DFT results

1. hexagonal S2Se6TaW3 (P-6m2): r2SCAN meta-GGA electronic density of states near the Fermi level (within about 0.4 eV) 0.169 states/eV per atom
2. cubic PtSbTe (P213): rev-vdW-DF2 electronic density of states near the Fermi level (within about 0.4 eV) 0.472 states/eV per atom
3. 1T-S2Ti (P-3m1), Si on the Ti site, 1 out of 9: rVV10 electronic density of states near the Fermi level (within about 0.4 eV) 0.221 states/eV per atom
4. rhombohedral CrFe3Nb2 (R-3m): r2SCAN meta-GGA electronic density of states near the Fermi level (within about 0.4 eV) 1.272 states/eV per atom